crystal & symmetry & case & method & remark & result \\
\hline
TiC & Fm-3m & Ca migration by the vacancy mechanism, on Ti's site, paired with a vacancy of Ti, rich limits set by the pure elements or spontaneous vacancies, ignoring other compounds & DFT (r2SCAN) & this method missed its lab check; an upper bound; a lower path may be missing; diffusion in real samples may be far faster & activation energy of diffusion with equilibrium vacancies, Ti-rich 8.03 eV; activation energy of diffusion with equilibrium vacancies, C-rich 7.22 eV \\
PtAl2 & Fm-3m & Al migration by the vacancy mechanism, self-diffusion, rich limits set by the pure elements or spontaneous vacancies, ignoring other compounds & RPBE on r²SCAN geometries & the same calculation in r2SCAN missed its lab check; diffusion in real samples may be far faster & activation energy of diffusion with equilibrium vacancies, Pt-rich 1.71 eV; activation energy of diffusion with equilibrium vacancies, Al-rich 3.03 eV \\
zirconium carbide & Fm-3m & osmium diffusing by the vacancy mechanism, at a C lattice site with a paired C vacancy, rich limits bounded by the pure elements or by spontaneously forming vacancies, no competing compounds included & RPBE on r²SCAN geometries & the same calculation in r2SCAN missed its lab check; diffusion in real samples may be far faster & activation energy of diffusion with equilibrium vacancies, Zr-rich 1.32 eV; activation energy of diffusion with equilibrium vacancies, C-rich 2.20 eV \\
TiSi & Pnma & Ga migration by the vacancy mechanism, on Si's site, paired with a vacancy of Si, axes b < c < a, rich limits set by the pure elements or spontaneous vacancies, ignoring other compounds & optB86b-vdW on r²SCAN geometries & the same calculation in r2SCAN missed its lab check; diffusion in real samples may be far faster & activation energy of diffusion with equilibrium vacancies, Ti-rich 4.06 eV; activation energy of diffusion with equilibrium vacancies, Si-rich 5.60 eV \\
palladium silicide & P-62m & antimony diffusing by the vacancy mechanism, at a Pd lattice site with a paired Pd vacancy, rich limits bounded by the pure elements or by spontaneously forming vacancies, no competing compounds included & RPBE on r²SCAN geometries & the same calculation in r2SCAN missed its lab check; the whole cell distorts, so it may depend on the cell's size; an upper bound; diffusion in real samples may be far faster & activation energy of diffusion with equilibrium vacancies, Pd-rich 2.22 eV; activation energy of diffusion with equilibrium vacancies, Si-rich 1.23 eV \\
Ti2AlC & P63/mmc & yttrium diffusing by the vacancy mechanism, Al-site substitutional–vacancy pair, vacancy also on the Al site & RPBE on r²SCAN geometries & the same calculation in r2SCAN missed its lab check; diffusion in real samples may be far faster & Ea for diffusion, equilibrium cv, vs. bulk Al 3.59 eV \\
hafnium carbide & Fm-3m & germanium diffusing by the vacancy mechanism, at a Hf lattice site with a paired Hf vacancy, rich limits bounded by the pure elements or by spontaneously forming vacancies, no competing compounds included & RPBE on r²SCAN geometries & the same calculation in r2SCAN missed its lab check; diffusion in real samples may be far faster & activation energy of diffusion with equilibrium vacancies, Hf-rich 10.33 eV; activation energy of diffusion with equilibrium vacancies, C-rich 9.21 eV \\
niobium disilicide & P6222 & palladium diffusing by the vacancy mechanism, at a Si lattice site with a paired Si vacancy, rich limits bounded by the pure elements or by spontaneously forming vacancies, no competing compounds included & optB86b-vdW on r²SCAN geometries & the same calculation in r2SCAN missed its lab check; diffusion in real samples may be far faster & activation energy of diffusion with equilibrium vacancies, Nb-rich 2.21 eV; activation energy of diffusion with equilibrium vacancies, Si-rich 3.01 eV \\
RuTi & Pm-3m & lanthanum diffusing by the vacancy mechanism, at a Ti lattice site with a paired Ti vacancy, rich limits bounded by the pure elements or by spontaneously forming vacancies, no competing compounds included & DFT (r2SCAN) & this method missed its lab check; an upper bound; diffusion in real samples may be far faster & activation energy of diffusion with equilibrium vacancies, Ru-rich 4.25 eV; activation energy of diffusion with equilibrium vacancies, Ti-rich 5.94 eV \\
niobium trialuminide & I4/mmm & osmium diffusing by the vacancy mechanism, at an Al lattice site with a paired Al vacancy, rich limits bounded by the pure elements or by spontaneously forming vacancies, no competing compounds included & PBEsol on r²SCAN geometries & the same calculation in r2SCAN missed its lab check; diffusion in real samples may be far faster & activation energy of diffusion with equilibrium vacancies, Nb-rich 2.87 eV; activation energy of diffusion with equilibrium vacancies, Al-rich 3.44 eV \\
Ti2AlN & P63/mmc & hafnium diffusing by the vacancy mechanism, Al-site substitutional–vacancy pair, vacancy also on the Al site & PBEsol on r²SCAN geometries & the same calculation in r2SCAN missed its lab check; an upper bound; diffusion in real samples may be far faster & Ea for diffusion, equilibrium cv, vs. bulk Al 3.95 eV \\
W2C & P-31m & Zn migration by the vacancy mechanism, on W's site, paired with a vacancy of W, rich limits set by the pure elements or spontaneous vacancies, ignoring other compounds & optB86b-vdW on r²SCAN geometries & the same calculation in r2SCAN missed its lab check; diffusion in real samples may be far faster & activation energy of diffusion with equilibrium vacancies, W-rich 4.33 eV; activation energy of diffusion with equilibrium vacancies, C-rich 4.25 eV \\
rhenium & P63/mmc & lanthanum diffusing by the vacancy mechanism, Re-site substitutional–vacancy pair, vacancy also on the Re site & RPBE on r²SCAN geometries & the same calculation in r2SCAN missed its lab check on differences between solutes; may not be converged with the cell's size & diffusion activation energy at the equilibrium vacancy concentration 3.71 eV; diffusion activation energy at constant vacancy concentration 0.58 eV \\
rhodium silicide & Pnma & vanadium diffusing by the vacancy mechanism, substitutional on the Rh site, paired with a Rh vacancy, b < a < c setting, chemical potentials limited by the elemental phases or spontaneous vacancy formation, competing compounds neglected & DFT (r2SCAN) & this method missed its lab check; an upper bound; diffusion in real samples may be far faster & activation energy of diffusion with equilibrium vacancies, Rh-rich 5.72 eV; activation energy of diffusion with equilibrium vacancies, Si-rich 4.03 eV \\
molybdenum mononitride & Pnma & scandium diffusing by the vacancy mechanism, substituting for Mo, with an Mo vacancy partner, cell setting b < c < a, rich conditions bounded by the elemental phases or by spontaneous vacancy formation, other compounds neglected & DFT (r2SCAN) & this method missed its lab check; the perfect host can distort, which makes this less sure; a structure wasn't relaxed in its final electronic state; diffusion in real samples may be far faster & activation energy of diffusion with equilibrium vacancies, Mo-rich 3.56 eV; activation energy of diffusion with equilibrium vacancies, N-rich 2.53 eV \\
ZrSi2 & Cmcm & Y migration by the vacancy mechanism, on Zr's site, paired with a vacancy of Zr, axes c < a < b, rich limits set by the pure elements or spontaneous vacancies, ignoring other compounds & DFT (r2SCAN) & this method missed its lab check; diffusion in real samples may be far faster & activation energy of diffusion with equilibrium vacancies, Zr-rich 8.15 eV; activation energy of diffusion with equilibrium vacancies, Si-rich 6.56 eV \\